When the reaction OH* → H* + O* on Ru(10-11) is calculated with rev-vdW-DF2 (remark: this method missed its lab check), the activation energy (E_a) relative to the adsorbed reactant state is 0.73 eV.
When the Cl-transfer step from adsorbed SiH2Cl2 to the Mo(111) surface, SiH2Cl2* → SiH2Cl* + Cl* is calculated with r2SCAN+rVV10//rev-vdW-DF2 (remark: the same calculation in rev-vdW-DF2 missed its lab check; it probably has a faster way to split), the activation energy (E_a) relative to the adsorbed reactant state is 0.05 eV and the E_a,app (from the gas-phase reactant) is -2.19 eV.